HISS+SOC gives a substitutional nitrogen impurity at the sulfur site (next to 1 Co and 3 Ni) in Ni4CoFeS8 (space group I-4m2, no. 119) (1-in-16 replacement) (remark: doubtful: the run may have ended in a false, metastable or unconverged electronic or spin state) a mean density of states in a window of roughly ±0.4 eV centred on EF of 0.319 states/eV per atom. LC-ωPBE gives a neutral cadmium vacancy (next to 1 S and 3 Se) in Cd3Mg2SSe4 (space group Imm2, no. 44) (simulation box of 30 atoms) (remark: doubtful: the moment doesn't fit the electron count, so bands are partly filled on this k-mesh) a computed largest eigenvalue gap in the neighborhood of the Fermi level of 1.655 eV, a computed gap between the highest occupied and lowest unoccupied levels of 0.000 eV, a total spin moment per cell of 1 Bohr magnetons and a maximum atom-resolved spin moment of 0.518 Bohr magnetons. GGA-PBEsol predicts that a substitutional lanthanum impurity at the yttrium site (next to 1 C, 2 P and 3 S) in Y8CP3S4 (space group R-3m, no. 166) (1-in-16 replacement) has a mean density of states in a window of roughly ±0.4 eV centred on EF of 0.269 states/eV per atom. HSE predicts that Ga substituting for Zn in Sr2ZnIn2 (space group C2/m) (1 in 6) (remark: doubtful: it includes the strain energy of another functional's geometry) has a substitution energy E_sub of -0.45 eV. HISS predicts that an Al3InPAs3(11-20) slab (space group R3m, no. 160) (d_slab = 4.1 Å) has a computed energy band gap of 2.89 eV. GGA-PBEsol predicts that Ga3ZnIr4Ca2 (space group P-4m2, no. 115) has a bulk modulus B0 of 131 GPa. PBEsol+DMFT gives a substitutional manganese impurity at the aluminum site in AlN (space group F-43m, no. 216) (1-in-27 replacement) a maximum dynamically screened moment of a d shell in the paramagnetic state of 3.781 Bohr magnetons and a largest instantaneous d-shell magnetic moment of 3.891 Bohr magnetons. HSE predicts that Cd4S3Se (space group P-4m2) has a computed largest eigenvalue gap in the neighborhood of the Fermi level of 1.901 eV and a computed gap between the highest occupied and lowest unoccupied levels of 1.901 eV. GGA-PBEsol predicts that a CuCoTi6(100) slab (space group I4/mmm, no. 139) (d_slab = 10.5 Å) has a WF of 4.02 eV. GGA-PBEsol gives a LaMg4Ca3(110) slab (space group P4/mmm, no. 123) (d_slab = 13.8 Å) a surface energy of 0.70 J m-2. N12 predicts that Nb substituting for Hf (site 2 of 3) in a sheet of Hf3TiS4Se4 (1 in 9) has a WF of 5.14 eV. HSEsol predicts that Al2Ag3Ni2Cu (space group Pmm2, no. 25) (remark: doubtful: it includes the strain energy of another functional's geometry) has an excess enthalpy over a mechanical mixture of Pmm2 Cu3Ag3Al2 and Pmm2 Ni3Ag3Al2 of -13.03 meV per atom. PET-OMat-S (machine-learned potential) gives InNi2TiZrSb (space group Fdd2, no. 43) a formation enthalpy of -0.52 eV per atom. WC gives Ag2CaS2 (space group P-3m1, no. 164) a direction-averaged hole mass mh (harmonic mean) of 0.344 m₀. HISS gives a (100) surface slab of Ti2C (≈10-Å-thick layer) a computed energy band gap of 0.00 eV. r²SCAN predicts that a neutral S vacancy in Ba2Fe2OS2F2 (space group I4/mmm) (36-atom cell) has a mean density of states in a window of roughly ±0.4 eV centred on EF of 0.098 states/eV per atom, a spin polarisation near the Fermi level of -98.36 %, a total spin moment per cell of 30 Bohr magnetons and a maximum atom-resolved spin moment of 3.351 Bohr magnetons.